Simulation summary

[PBEsol with a finer k-mesh on r2SCAN+rVV10 geometries] RuO2/o-Hf0.5Zr0.5O2/RuO2 stack in short circuit ((001)-oriented Pca2_1 film, O-terminated (100) electrodes), 8 cation planes thick, ordered alloy, rutile RuO2 strained to fit the film, abrupt single-domain model, polarization counted from cubic fluorite, with 1/2 H added for each outermost cation at its top interface, at the bottom electrode (remark: the same calculation in r2SCAN+rVV10 missed its lab check; an electrode reconstructed; sensitive to spin; includes any change in the interface's bonding): change in the electron barrier on polarization switching (pointing away from the electrode minus toward it) = 1.45 eV
[LDA on r2SCAN+rVV10 geometries] slab of Pca2_1 Hf0.5Zr0.5O2(001) in contact on both sides with the Si face of short-circuited CoSi2(001) electrodes, 8 cation planes thick, ordered alloy, fluorite-type CoSi2 strained to fit the film, abrupt single-domain model, polarization counted from cubic fluorite, with 1/2 O removed and 1/2 N added for each outermost cation at its top interface, at the bottom electrode (remark: the same calculation in r2SCAN+rVV10 missed its lab check; the electrode is strained by up to 5.1%; includes any change in the interface's bonding): change in the electron barrier on polarization switching (pointing away from the electrode minus toward it) = 0.02 eV
[TASK on r2SCAN+rVV10 geometries] a shorted capacitor of polar (Pca21) Hf0.5Zr0.5O2 (111) between Ru(0001) electrodes, 6 cation planes thick, ordered alloy, hcp Ru strained to fit the film, abrupt single-domain model, polarization counted from cubic fluorite, with Pt in place of the metal of the electrode's first plane at its top interface, at the top electrode (remark: the same calculation in r2SCAN+rVV10 missed its lab check; includes any change in the interface's bonding): change in the electron barrier on polarization switching (pointing away from the electrode minus toward it) = 0.28 eV
[PBEsol with a finer k-mesh on r2SCAN+rVV10 geometries] (001)-oriented polar orthorhombic HfO2 (space group Pca2_1) between short-circuited (110)-oriented vanadium electrodes, 8 cation layers thick, bcc V strained to match the film, single domain with abrupt interfaces, polarization relative to cubic fluorite (remark: the same calculation in r2SCAN+rVV10 missed its lab check; includes any change in the interface's bonding): change in the electron barrier on polarization switching (pointing away from the electrode minus toward it) = 0.23 eV
[PBEsol on r2SCAN+rVV10 geometries] short-circuited Rh(111)/Hf0.5Zr0.5O2(111)/Rh(111) capacitor with the film in the ferroelectric Pca2_1 phase, 6 cation planes thick, ordered alloy, fcc Rh strained to fit the film, abrupt single-domain model, polarization counted from cubic fluorite, with 1/2 O removed and 1/2 N added for each outermost cation at its top interface, at the top electrode (remark: the same calculation in r2SCAN+rVV10 missed its lab check; includes any change in the interface's bonding): change in the electron barrier on polarization switching (pointing away from the electrode minus toward it) = 0.12 eV
[PBEsol with a finer k-mesh on r2SCAN+rVV10 geometries] a shorted capacitor of wurtzite Al0.67Sc0.33N (0001) between Pt(111) electrodes, 8 cation planes thick, ordered alloy with zigzag chains of the rarer cation, fcc Pt strained to fit the film, abrupt single-domain model, with Ru in place of the metal of the electrode's first plane at its top interface, at the top electrode (remark: the same calculation in r2SCAN+rVV10 missed its lab check; an electrode reconstructed; includes any change in the interface's bonding): change in the electron barrier on polarization switching (pointing away from the electrode minus toward it) = -0.21 eV
[PBEsol on r2SCAN+rVV10 geometries] a shorted capacitor of polar (Pca21) Hf0.5Zr0.5O2 (001) between Al(110) electrodes, 8 cation planes thick, ordered alloy, fcc Al strained to fit the film, abrupt single-domain model, polarization counted from cubic fluorite (remark: the same calculation in r2SCAN+rVV10 missed its lab check; the electrode is strained by up to 6.9%; an electrode reconstructed; includes any change in the interface's bonding): change in the electron barrier on polarization switching (pointing away from the electrode minus toward it) = -0.40 eV
[TASK on r2SCAN+rVV10 geometries] (001)-oriented polar orthorhombic Hf0.5Zr0.5O2 (space group Pca2_1) between short-circuited (110)-oriented tungsten electrodes, 8 cation planes thick, ordered alloy, bcc W strained to fit the film, abrupt single-domain model, polarization counted from cubic fluorite, with Ti in place of the metal of the electrode's first plane at its top interface, at the top electrode (remark: the same calculation in r2SCAN+rVV10 missed its lab check; a band edge is near the Fermi level in r2SCAN+rVV10, so carriers may spill into the film; electrons in the film probably pin an interface's barrier; includes any change in the interface's bonding): change in the electron barrier on polarization switching (pointing away from the electrode minus toward it) = 1.14 eV
[PBEsol on r2SCAN+rVV10 geometries] shorted thin-film capacitor of wurtzite-structured Al0.67Sc0.33N(0001) with Ti-terminated TiN(111) as top and bottom electrodes, 8 cation planes thick, ordered alloy with zigzag chains of the rarer cation, rock-salt TiN strained to fit the film, single domain, with Mg in place of all the outermost cations at its top interface, at the bottom electrode (remark: the same calculation in r2SCAN+rVV10 missed its lab check; the electrode is strained by up to 5.6%; an interface reacted; includes any change in the interface's bonding): change in the electron barrier on polarization switching (pointing away from the electrode minus toward it) = -1.07 eV
[TASK on r2SCAN+rVV10 geometries] a shorted capacitor of polar (Pca21) HfO2 (001) between Ti-ended TiN(111) electrodes, 8 cation planes thick, rock-salt TiN strained to fit the film, abrupt single-domain model, polarization counted from cubic fluorite, with 1/2 O added and 1/2 H added for each outermost cation at its top interface, at the bottom electrode (remark: the same calculation in r2SCAN+rVV10 missed its lab check; includes any change in the interface's bonding): change in the electron barrier on polarization switching (pointing away from the electrode minus toward it) = -0.14 eV
[r2SCAN+rVV10] TiN/o-Hf0.5Zr0.5O2/TiN stack in short circuit ((001)-oriented Pca2_1 film, N-terminated (111) electrodes), ordered alloy, 10 cation layers thick, TiN (NaCl structure) strained to the film's in-plane lattice, single-domain state, abrupt interfaces, polarization zero at cubic fluorite (remark: this method missed its lab check; an electrode reconstructed; includes any change in the interface's bonding): change in the electron barrier on polarization switching (pointing away from the electrode minus toward it) = -1.65 eV, effective screening length = -0.104 Å
[PBEsol with a finer k-mesh on r2SCAN+rVV10 geometries] (001)-oriented polar orthorhombic HfO2 (space group Pca2_1) between short-circuited (110)-oriented molybdenum electrodes, 8 cation planes thick, bcc Mo strained to fit the film, abrupt single-domain model, polarization counted from cubic fluorite, with 1/2 H added for each outermost cation at its top interface, at the bottom electrode (remark: the same calculation in r2SCAN+rVV10 missed its lab check; includes any change in the interface's bonding): change in the electron barrier on polarization switching (pointing away from the electrode minus toward it) = -0.45 eV